Simulation summary

When EtOH adsorbed on hydroxylated monoclinic HfO2(-111), with 2.3 terminal OH, 2.3 bridging OH and 2.3 H2O per nm² (adsorbed as the whole molecule, 0.76 per square nanometre) is calculated with RPA+rSE@PBEsol//r2SCAN+rVV10 (remark: not checked against measurements), the adsorption energy E_ads (negative = exothermic) is -1.22 eV. When CF3CH2OH adsorbed on hydroxylated α-cristobalite SiO2(101) with 4.9 single Si–OH groups per nm² (adsorbed as the whole molecule, 0.61 per square nanometre) is calculated with RPBE-D3//r2SCAN+rVV10 (remark: the same calculation in r2SCAN+rVV10 missed its lab check), the adsorption energy E_ads (negative = exothermic) is -0.57 eV. When adsorbed C2H6 on Si(111):CH3 with every surface Si site bearing one CH3 (adsorbed as the whole molecule, 0.87 per square nanometre) is calculated with RPBE-D3//r2SCAN+rVV10 (remark: not checked against measurements), the adsorption energy E_ads (negative = exothermic) is -0.17 eV. When Ta(NMe2)5 adsorbed on Ru(0001), with a full layer of H in fcc hollows (adsorbed as the whole molecule, 0.99 per square nanometre) is calculated with r2SCAN+rVV10 in VASP (remark: not checked against measurements; at best metastable, as a reacted form is lower in r2SCAN+rVV10), the adsorption energy E_ads (negative = exothermic) is -1.07 eV. When OH adsorbed on amorphous Al2O3 with 7.2 OH per nm² (adsorbed as the whole molecule, 0.90 per square nanometre) is calculated with rev-vdW-DF2//r2SCAN+rVV10 (remark: not checked against measurements; one small patch, and a learned potential made the glass; the surface is metastable, as it has a lower form; at best metastable, as a reacted form is lower in r2SCAN+rVV10), the adsorption energy E_ads (negative = exothermic) is -1.29 eV. When PH3/Mo(110), clean surface (adsorbed as the whole molecule, 0.89 per square nanometre) is calculated with rev-vdW-DF2 (remark: the same calculation in r2SCAN+rVV10 missed its lab check; at best metastable, as a reacted form is lower in r2SCAN+rVV10), the adsorption energy E_ads (negative = exothermic) is -0.45 eV.